DFT results

scalar-relativistic r²SCAN predicts that an isolated pair of neutral P and Ni atoms (lowest electronic state found, spin-unrestricted) has a twice the total spin projection (2S_z) at 0.2 Å of 1, a twice the total spin projection (2S_z) at 0.25 Å of 1, a twice the total spin projection (2S_z) at 0.3 Å of 1, a twice the total spin projection (2S_z) at 0.4 Å of 1, a twice the total spin projection (2S_z) at 0.45 Å of 1 and a twice the total spin projection (2S_z) at 0.5 Å of 1.

DFT (PBEsol) gives RP Ba2SnO4 (sp. gr. I4/mmm, zero external stress, indexed on the ideal Ruddlesden-Popper cell, b ≥ a) an a-axis length of 4.151 Å, a length of lattice vector b of 4.151 Å, a c-axis length of 13.165 Å and a Vf.u. of 113.43 Å³.

DFT (r2SCAN) gives an H atom (neighbours Zn at 1.66 Å (which has 3 O), In at 2.07 Å (4 O); nearest O at 2.76 and 2.86 Å) at an O vacancy holding one H (charge +1; as H on metal; the missing O was bonded to 1 In, 1 Ga and 1 Zn; nearest metals Zn at 1.8 Å, In at 2.2 Å, Ga at 2.7 Å, Zn at 3.3 Å and Zn at 3.7 Å) in amorphous InGaZnO_x (In/Ga/Zn molar ratio 1/3/2) (remark: such values missed their lab check, which had only other elements; a learned potential made the glass) a ²H quadrupole coupling constant C_Q of 0.055 MHz and an EFG asymmetry parameter η of 0.27.

DFT (PBEsol) predicts that the θ-CuAl2 (-5 -3 4)/(-3 2 1) asymmetric 31° grain boundary doped with interstitial oxygen (ML-potential energy ranking 2 of 88 (1 = lowest energy), solute loading 0.91 atoms per nm²) (remark: not checked against measurements) has a segregation energy relative to the most stable site in bulk CuAl2 (negative if bound) of -0.04 eV.

PBEsol on HSE06 geometries predicts that substitutional Ga on the Sn site in rutile tin dioxide [No. 136] (charge +1, spin 1, about C2v symmetry, nucleus: Sn with 6 O at 2.01 to 2.19 Å, 2.19 Å from the atom with the most spin, mean of 2 alike) (remark: not a gapped ground state in this method; the isotropic part lacks core polarization) has a ¹¹⁹Sn isotropic hyperfine parameter of 75.5 MHz and an anisotropic ¹¹⁹Sn hyperfine coupling constant b (A∥ = a + 2b) of 1.79 MHz.

HSE06 on r²SCAN+rVV10 geometries predicts that tetragonal HfO2 in P42/nmc with Gd at 6.25% and Ce at 3.12% of the cation sites and O vacancies at 1.56% of the O sites for charge neutrality (zero stress, one Hf29Gd2CeO63 special quasirandom structure (SQS)) (remark: not checked against measurements; 4f levels left out) has a highest occupied level relative to that of the polar Pca2_1 phase, aligned at the anions of -0.10 eV and an E_CBM − E_CBM(polar Pca21 phase), aligned at the anions of 0.27 eV.

optB88-vdW//rev-vdW-DF2 predicts that the loss of one H atom from adsorbed CH3N(CH2)CH2CH2N(CH3)CH3 to the Al/Ni-terminated NiAl(110) surface, leaving CH3N(CH)CH2CH2N(CH3)CH3* and H* (remark: not checked against measurements) has an energy change of the surface reaction, each species adsorbed on its own of 0.22 eV.

HSE06 on r²SCAN+rVV10 geometries gives HfO2 in the orthorhombic Pbcn structure (in-plane lattice fixed to the polar phase's (011) plane at +3% biaxial strain, most stable orientation of this phase) (remark: not checked against measurements) a highest occupied energy level vs. that of the ferroelectric Pca2_1 film, aligned on the anions of -0.24 eV and a conduction band edge relative to that of the polar Pca21 film, with levels aligned at the anions of -0.12 eV.